1. tetragonal BaRuGa2Al [No. 123]: DFT (r2SCAN) absorption cross section per unit volume of a small sphere in water from 400 to 700 nm 9.9 μm²/μm³, absorption cross section per unit volume of a small sphere in water from 700 to 1350 nm 4.0 μm²/μm³
2. monoclinic BaAg2SiTe3Se [No. 8]: r2SCAN+rVV10 4d-projected electron count per Ag site in the occupied bands 9.9, occupied Ag 4d band centre relative to the VBM -4.47 eV, 5p-projected electron count per Ba site in the occupied bands 6.0, occupied Ba 5p band centre relative to the VBM -14.11 eV, 3p-projected electron count per Si site in the occupied bands 2.4, 5s-projected electron count per Te site in the occupied bands 1.8
3. tetragonal ZrTi2In4 [No. 139]: DFT (r2SCAN) NN In–In separation 2.87 Å, NN Ti–Ti separation 2.89 Å, minimum zirconium–indium bond distance d_min 2.99 Å
4. monoclinic Ba3Pt4In2 [No. 12]: DFT (r2SCAN) D(E_F) with spin-orbit interaction 0.37 per eV per atom